{"formula": "LiSClO3", "sg": "P1", "xc": "HSE", "calculated minimum vertical gap between the valence and conduction bands [eV]": 6.51}